Computed values

CsKNa2Te2 in P-3m1, (10-10) surface, 18.5 Å film; mBEEF; ionization potential 4.39 eV
Ba2MgGa4Al3 in #21, In_Ga (site 3 of 3), 1/12 substitution; r²SCAN; density of states within about 0.4 eV of the Fermi level 0.293 states/eV per atom
FeNbGe2 in #129, (100) facet, 7.2 Å thick film; v2-sregTM; net moment 0.48 μB per atom
Ru3Ir2NiAl2 in #123, (110) facet, 9.6 Å thick film; HISS; work function 5.18 eV
trinickel boride (Ni3B) in #63, (100) facet, 5.4 Å thick film; PBEsol; theoretical band gap 0.00 eV [measured: bulk Ni3B (Pnma): band gap 0 eV (a metal, no gap)]
TiIr3 in #194; SG4; density of states within about 0.2 eV of the Fermi level 0.895 states/eV per atom
BeCd3SeTe3 in #8; r2SCAN+rVV10 (remark: doubtful: it includes the strain energy of another functional's geometry); energy of formation -0.50 eV per atom
Cd3PCl3 in Pm, As substituting for P, 1 in 4; r²SCAN; substitution energy 0.02 eV
AgCu6 in I4/mmm, Pt substituting for Ag, 1 in 5; HSE06; substitution energy -0.78 eV
Nb3WS8 in #8; r2SCAN+rVV10; density of states within about 0.4 eV of the Fermi level 0.544 states/eV per atom
Ba3Mg4La in #123, (110) facet, 14.6 Å thick film; r2SCAN+D3(BJ)-ATM (remark: doubtful: it includes the strain energy of another functional's geometry); surface energy 0.59 J/m²
Ba2Bi2O2Te3 in #12, V_Ba^{×}, 27-atom supercell, elemental reference states; HSE06 (remark: doubtful: it includes the strain energy of another functional's geometry); defect formation energy 7.13 eV